DFT results

formula & space group & case & functional & remark & result \\
\hline
La$_2$Sc$_2$HfZrPt$_4$ & C222 & +2.25% shear strain between [100] and [001] & HSEsol+SOC & - & electronic density of states near the Fermi level (within about 0.2 eV) 0.682 states/eV per atom \\
MgScInSiO$_6$ & R3 & - & r2SCAN meta-GGA & - & atomic volume 10.2 Å^3/atom \\
TlIrCrO$_6$ & P312 & - & SOGGA & doubtful & atomic volume 11.7 Å^3/atom \\
Sn$_3$Se$_4$ & C2/m & -3% biaxial strain in the (001) plane & GGA-PBEsol & - & theoretical band gap E$_g$ 0.00 eV \\
HfSiGe$_2$O$_8$ & P-1 & P-1 order with 67% unlike pairs & HSE06 hybrid DFT & - & atomic volume 9.6 Å^3/atom \\
Ba$_3$ZrTi$_2$O$_9$ & P-3m1 & - & AM05 & - & harmonic average of the effective mass of holes over crystal directions 1.135 m0 \\
YCuSnS₃ & P2₁/m & - & r2SCAN meta-GGA & - & theoretical direct gap E$_g$,dir 1.761 eV \\
MgZnSnAl2 & I4mm & - & r2SCAN+SOC & - & formation energy 0.06 eV atom⁻¹ \\